DFT results

tetragonal Tl₄SnSe₃ (I4/mcm) by r²SCAN+rVV10 => density 8.77 g/cm³, cohesive energy 3.03 eV/atom, states at Fermi level 0.00 per eV per atom; vs observed: Tl4SnSe3 (tetragonal, P4/ncc): density 8.43 g/cm³ (calculated from lattice parameters, X-ray)